β-Si$_3$N$_4$ [No. 176], pair made of an O interstitial defect and a vacancy on the Si sublattice, charge +3, spin 1/2, about C1 symmetry, nucleus: N with 1 O at 1.41 Å and 2 Si at 1.72 to 1.74 Å, 2.26 Å from the atom with the most spin
functional: HSE06
principal ¹⁴N hyperfine value (smallest in size): 4.28 MHz
principal ¹⁴N hyperfine value (middle in size): 4.43 MHz
principal ¹⁴N hyperfine value (largest in size): 8.01 MHz
core-polarization part of the isotropic ¹⁴N hyperfine coupling: -0.72 MHz